HSE06 gives interstitial H near the SiO2/GaN(1-100) interface (on the a-SiO2 side, 3.3 Å from interface 1, bonds: 1 O at charge +1, 1 Si at charge -1) (remark: one site in one model; one charge is only metastable; its depth differs with its charge; this method missed its lab check) an energy of the +1/0 transition level relative to the valence-band edge of GaN of 4.72 eV, an Ec − E(+1/0), GaN of -1.51 eV, a thermodynamic charge-state transition energy (+1/0) measured from the valence band top of amorphous SiO2 of 5.72 eV and a trap depth below the conduction band of amorphous SiO2, +1/0 transition of 1.75 eV. r2SCAN predicts that an H interstitial near where pseudomorphic Al0.5Ga0.5N meets the (0001) face of GaN (0.1 Å into the Al0.5Ga0.5N from interface 2, the N face, (000-1), of GaN against Al0.5Ga0.5N, bonded to 1 Ga + 1 N at charge +1, bonded to 2 Al + 1 Ga at charge -1) (remark: one site in one model; the same calculation in HSE06 missed its lab check) has an energy of the +1/-1 transition level relative to the valence-band edge of GaN of 2.10 eV. TASK gives a silicon dangling bond back-bonded to three N atoms with an S atom added, near the interface of Si3N4 on the polar faces of GaN (GaN(000-1)/a-Si3N4, N face, interface 2, distance 1.0 Å into a-Si3N4) (remark: one site in one model; a metastable level in HSE06; a lower structure may be missing; the passivant also bonds to other atoms; its rebonding leaves an atom further out short of a bond; involves a charge at which the stack's own anions bond to each other; the same calculation in HSE06 missed its lab check) an energy of the +1/0 transition level relative to the valence-band edge of GaN of 1.76 eV. HISS gives (V_N + H) near the interface of GaN(0001) with overlying Al2O3 (at a depth of 6.2 Å in GaN, measured from interface 2 between its N face (000-1) and Al2O3) (remark: one site in one model; the passivant doesn't stay bonded at the defect; the same calculation in HSE06 missed its lab check) an energy of the +2/0 transition level relative to the valence-band edge of GaN of 2.65 eV. HSE06 gives interstitial H near the HfO2/GaN(0001) interface (interface 1: amorphous HfO2 on the (0001) Ga-terminated face of GaN, site 1.0 Å into the HfO2, bonded to 1 O at q = +1, to 2 Hf at q = -1) (remark: one site in one model; one charge is only metastable; the H stays a proton, with its electrons on the stack's own atoms; this method missed its lab check) an energy of the +1/0 transition level relative to the valence-band edge of GaN of 3.83 eV, an Ec − E(+1/0), GaN of -0.62 eV, a thermodynamic charge-state transition energy (+1/0) measured from the valence band top of amorphous HfO2 of 4.83 eV and a trap depth below the conduction band of amorphous HfO2, +1/0 transition of 0.73 eV. TASK gives O on N's site with added H near the interface of pseudomorphic Al0.25Ga0.75N on GaN(0001) (at a depth of 4.2 Å in GaN, measured from interface 1 between its Ga face (0001) and Al0.25Ga0.75N) (remark: one site in one model; a metastable level in HSE06; the passivant doesn't stay bonded at the defect; the same calculation in HSE06 missed its lab check) an energy of the +2/+1 transition level relative to the valence-band edge of GaN of 3.10 eV and an energy of the +1/0 transition level relative to the valence-band edge of GaN of 0.75 eV. r2SCAN gives (V_N + H) near the interface of GaN(0001) with overlying Al2SiO5 (at a depth of 0.8 Å in GaN, measured from interface 2 between its N face (000-1) and Al2SiO5) (remark: one site in one model; the passivant doesn't stay bonded at the defect; includes a wider rearrangement of the stack; its depth differs with its charge; the same calculation in HSE06 missed its lab check) an energy of the +2/0 transition level relative to the valence-band edge of GaN of 1.72 eV.